CNTi2 [#123], +0.8% uniaxial strain parallel to [100] by DFT-PBEsol => DOS within ~0.2 eV of E_F 0.310 states/eV per atom, mean magnitude of the group velocity on the Fermi surface 6.065 10⁵ m/s, strain energy 0.914 meV/atom, longitudinal stress in uniaxial tension (+) or compression (−) 3.935 GPa
FeB-type titanium monosilicide, +1% uniaxial strain parallel to [001] by DFT-PBEsol => DOS within ~0.2 eV of E_F 0.309 states/eV per atom, strain energy 1.264 meV/atom, longitudinal stress in uniaxial tension (+) or compression (−) 2.843 GPa